DFT results

fcc Cu Σ3(112)[1-10] symmetric tilt GB with Mg solute, 1.6 solute atoms per nm² by DFT (PBEsol) (remark: the same calculation in r2SCAN missed its lab check) -> segregation energy at the most stable site, relative to the most stable site in bulk Cu (negative = bound) -0.32 eV